First-principles data

compound; case; theory; remark; defect-induced C 1s BE shift in the initial-state approximation (one atom, 0.5 Å from the defect center) [eV]; mean initial-state C 1s core-level shift (CLS) in binding energy due to the defect for 2 atoms at 1.6 Å from its centre [eV]; defect-induced C 1s BE shift in the initial-state approximation (one atom, 1.7 Å from the defect center) [eV]; mean initial-state Si 2p core-level shift (CLS) in binding energy due to the defect for 4 atoms at 3.0 Å from its centre (lower in value of 2 inequivalent sets there) [eV]; defect-induced Si 2p BE shift without final-state effects (mean of 2 atoms 3.0 Å from the defect center, higher signed value of the 2 site types there) [eV]; defect-induced Si 2p XPS binding energy shift in the initial-state approximation for the one atom of the lower-valued of 2 types located 3.1 Å from the center of the defect [eV]
4H-SiC/SiO₂ heterostructure formed on the polar faces (model no. 4); "Si vacancy (charge +2; 3.9 Å into the 4H-SiC from the interface at the C face (000-1) of 4H-SiC; nearest its centre are C at 0.5 Å, C at 1.6 Å and C at 1.6 Å) in a stack"; PBEsol on HSE06 geometries; "atoms' shifts narrowly missed their lab check; one small model of the interface; atoms move off their sites"; 4.29; 1.86; 1.81; 0.86; 0.92; 0.95